DFT results

formula  space group  method  remark  structural energy difference relative to the P43212 form [meV/atom]
4H-germanium  P6<sub>3</sub>/mmc, No. 194  LDA  doubtful  -95.73
α-quartz silicon(IV) oxide  -  PBE+D2  doubtful: it includes the strain energy of another functional's geometry  -14.86